DFT-r2SCAN predicts that Zr2TiPtSi4 (Pm) (-3% biaxial strain in the (001) plane) has a unit cell dimension a of 4.885 Å, a unit-cell parameter b of 3.605 Å, a lattice parameter c of 7.465 Å, a ρ_calc of 6.792 g/cm^3, a mean NN distance of 2.460 Å and a d_min(Ti–first shell) of 2.646 Å.
DFT (LDA) predicts that MnCo2 (P-3m1) (+2% uniaxial deformation along [1-100]) has a volume per atom of 10 A^3/atom.
DFT-PBEsol predicts that Mn2PAs (Pmn21) (+3% biaxial strain in the (001) plane) has a volume per atom of 13 A^3/atom.
PW91 predicts that RuIrSi4 (R-3m) has a theoretical energy gap of 0.0 eV.
DFT-r2SCAN gives a nanosheet of Bi2SSeTe (remark: without LO-TO splitting) a highest Γ-point phonon frequency of 229 1/cm.
DFT (LDA) predicts that TiVO3 (R3c) (remark: doubtful: it includes the strain energy of another functional's geometry) has a formation energy per atom of -3.0 eV/atom.
SevenNet-0 (machine-learned potential) gives Pb2SnTiO6 (Fm-3m) a formation energy per atom of -1.9 eV/atom.
MACE-MPA-0 (machine-learned potential) gives Ti4PtNi3Si4 (Pm) a wavenumber of the lowest-lying optical phonon at the Brillouin zone centre (negative if imaginary) of 107.2 1/cm.